Simulation summary

r2SCAN+rVV10 run on Ta2NbTe6 in C2/m, no. 12 finished: Ta 5d orbital occupancy per atom = 4.1, occupied Ta 5d band center relative to the Fermi level = -2.59 eV, Nb 4d orbital occupancy per atom = 4.4, occupied Nb 4d band center relative to the Fermi level = -2.27 eV, Te 5s orbital occupancy per atom = 1.8, occupied Te 5s band center relative to the Fermi level = -11.43 eV
r²SCAN run on La3Pt8Ga3 in C2/m, no. 12 finished: Ga 4s orbital occupancy per atom = 1.2, occupied Ga 4s band center relative to the Fermi level = -7.12 eV, Ga 4p orbital occupancy per atom = 2.1, occupied Ga 4p band center relative to the Fermi level = -3.72 eV
r2SCAN+U run on U4PuO10 in R-3m, no. 166 finished: Pu 5f orbital occupancy per atom = 4.9, occupied Pu 5f band center relative to the Fermi level = -2.23 eV, O 2p orbital occupancy per atom = 4.7, occupied O 2p band center relative to the Fermi level = -4.42 eV
r²SCAN run on Ba3SrCa3 in P6/mmm, no. 191 finished: Ba 5p orbital occupancy per atom = 6.0, occupied Ba 5p band center relative to the Fermi level = -14.74 eV
r²SCAN run on RbEr(SeO3)Cl2 in P21/c, no. 14 finished: Rb 4p orbital occupancy per atom = 6.0, normalized first moment of the occupied Rb 4p projected density of states about the VBM = -8.37 eV, Er 5d orbital occupancy per atom = 1.2, normalized first moment of the occupied Er 5d projected density of states about the VBM = -2.36 eV, Se 4p orbital occupancy per atom = 2.1, normalized first moment of the occupied Se 4p projected density of states about the VBM = -4.58 eV
r2SCAN+rVV10 run on InTe in P63/mmc finished: In 5s orbital occupancy per atom = 1.2, normalized first moment of the occupied In 5s projected density of states about the VBM = -5.93 eV, In 5p orbital occupancy per atom = 1.8, Te 5s orbital occupancy per atom = 1.7, normalized first moment of the occupied Te 5s projected density of states about the VBM = -11.27 eV, Te 5p orbital occupancy per atom = 4.3
r²SCAN run on AlPaGeO6 in P-31c, no. 163 finished: Al 3p orbital occupancy per atom = 0.6, normalized first moment of the occupied Al 3p projected density of states about the VBM = -3.67 eV, Pa 6d orbital occupancy per atom = 1.5, normalized first moment of the occupied Pa 6d projected density of states about the VBM = -3.46 eV, Pa 5f orbital occupancy per atom = 1.4, normalized first moment of the occupied Pa 5f projected density of states about the VBM = -1.92 eV
r²SCAN run on InGaS3 in P61, no. 169 finished: In 5s orbital occupancy per atom = 0.9, normalized first moment of the occupied In 5s projected density of states about the VBM = -5.48 eV, In 5p orbital occupancy per atom = 1.5, Ga 4s orbital occupancy per atom = 0.9, normalized first moment of the occupied Ga 4s projected density of states about the VBM = -7.13 eV, Ga 4p orbital occupancy per atom = 1.7
r²SCAN run on KBeTiS3 in Cmcm, no. 63 finished: K 3p orbital occupancy per atom = 6.0, occupied K 3p band center relative to the Fermi level = -14.86 eV, Ti 3d orbital occupancy per atom = 2.6, occupied Ti 3d band center relative to the Fermi level = -2.94 eV, S 3p orbital occupancy per atom = 4.8, occupied S 3p band center relative to the Fermi level = -3.93 eV
r2SCAN+rVV10 run on K2AgCeCl8 in P-1, no. 2 finished: K 3p orbital occupancy per atom = 6.0, normalized first moment of the occupied K 3p projected density of states about the VBM = -11.80 eV, Ag 4d orbital occupancy per atom = 9.5, normalized first moment of the occupied Ag 4d projected density of states about the VBM = -3.16 eV, Ce 5d orbital occupancy per atom = 2.0, Ce 4f orbital occupancy per atom = 1.0
r²SCAN run on Ca2Pt3Ge5 in Cmc21, no. 36 finished: Pt 5d orbital occupancy per atom = 9.0, occupied Pt 5d band center relative to the Fermi level = -3.93 eV, Ge 4s orbital occupancy per atom = 1.6, occupied Ge 4s band center relative to the Fermi level = -8.65 eV, Ge 4p orbital occupancy per atom = 2.9, occupied Ge 4p band center relative to the Fermi level = -3.55 eV
r²SCAN run on ZrNiPdSn in F-43m, no. 216 finished: Sn 5s orbital occupancy per atom = 1.3, occupied Sn 5s band center relative to the Fermi level = -8.59 eV, Sn 5p orbital occupancy per atom = 3.1, occupied Sn 5p band center relative to the Fermi level = -3.74 eV
r²SCAN run on NiAl in Pmmn finished: Ni 3d orbital occupancy per atom = 9.0, occupied Ni 3d band center relative to the Fermi level = -2.33 eV, Al 3p orbital occupancy per atom = 2.4, occupied Al 3p band center relative to the Fermi level = -4.51 eV
r²SCAN run on KTP-type KSnO(PO4) finished: P 3p orbital occupancy per atom = 1.1, normalized first moment of the occupied P 3p projected density of states about the VBM = -5.19 eV, O 2p orbital occupancy per atom = 5.1, normalized first moment of the occupied O 2p projected density of states about the VBM = -2.57 eV
r²SCAN run on Ni2AuIn in P4/mmm finished: Ni 3d orbital occupancy per atom = 9.0, occupied Ni 3d band center relative to the Fermi level = -1.38 eV, Au 5d orbital occupancy per atom = 9.6, occupied Au 5d band center relative to the Fermi level = -5.15 eV, In 5s orbital occupancy per atom = 1.3, occupied In 5s band center relative to the Fermi level = -6.45 eV
r2SCAN+U run on K2MnVF6 in Fm-3m finished: F 2p orbital occupancy per atom = 5.7, normalized first moment of the occupied F 2p projected density of states about the VBM = -6.32 eV
r²SCAN run on Ta2O5 in Pmmn, no. 59 finished: Ta 5d orbital occupancy per atom = 2.3, normalized first moment of the occupied Ta 5d projected density of states about the VBM = -4.09 eV, O 2p orbital occupancy per atom = 4.9, normalized first moment of the occupied O 2p projected density of states about the VBM = -2.78 eV
r²SCAN run on Mg8Ni2In in C2/m finished: Ni 3d orbital occupancy per atom = 9.2, occupied Ni 3d band center relative to the Fermi level = -1.53 eV, In 5s orbital occupancy per atom = 1.7, occupied In 5s band center relative to the Fermi level = -5.78 eV, In 5p orbital occupancy per atom = 3.8, occupied In 5p band center relative to the Fermi level = -2.52 eV
r²SCAN run on Ti3GeO8 in C222 finished: O 2p orbital occupancy per atom = 4.9, normalized first moment of the occupied O 2p projected density of states about the VBM = -2.40 eV
r²SCAN run on Cs2PbF4 in I4/mmm, no. 139 finished: Cs 5p orbital occupancy per atom = 5.9, normalized first moment of the occupied Cs 5p projected density of states about the VBM = -7.67 eV, Pb 6s orbital occupancy per atom = 1.9, normalized first moment of the occupied Pb 6s projected density of states about the VBM = -5.40 eV, Pb 6p orbital occupancy per atom = 0.7, normalized first moment of the occupied Pb 6p projected density of states about the VBM = -4.39 eV
r²SCAN run on HfZrC in C2/m, no. 12 finished: Hf 5d orbital occupancy per atom = 2.9, occupied Hf 5d band center relative to the Fermi level = -2.42 eV, Zr 4d orbital occupancy per atom = 2.9, occupied Zr 4d band center relative to the Fermi level = -2.36 eV, C 2p orbital occupancy per atom = 3.3, occupied C 2p band center relative to the Fermi level = -3.55 eV
r2SCAN+rVV10 run on TlHBr in Immm, no. 71 finished: Tl 6s orbital occupancy per atom = 1.9, normalized first moment of the occupied Tl 6s projected density of states about the VBM = -3.64 eV, Tl 6p orbital occupancy per atom = 0.8, H 1s orbital occupancy per atom = 1.0, normalized first moment of the occupied H 1s projected density of states about the VBM = -5.79 eV, Br 4p orbital occupancy per atom = 5.4
r²SCAN run on TbCoGa in Pnma finished: Tb 5d orbital occupancy per atom = 2.3, occupied Tb 5d band center relative to the Fermi level = -2.21 eV, Co 3d orbital occupancy per atom = 7.9, occupied Co 3d band center relative to the Fermi level = -1.57 eV, Ga 4s orbital occupancy per atom = 1.2, occupied Ga 4s band center relative to the Fermi level = -6.63 eV
r²SCAN run on La2In3Ge2 in C2/m, no. 12 finished: In 5p orbital occupancy per atom = 1.8, occupied In 5p band center relative to the Fermi level = -2.89 eV, Ge 4s orbital occupancy per atom = 1.3, occupied Ge 4s band center relative to the Fermi level = -8.49 eV, Ge 4p orbital occupancy per atom = 2.7, occupied Ge 4p band center relative to the Fermi level = -2.75 eV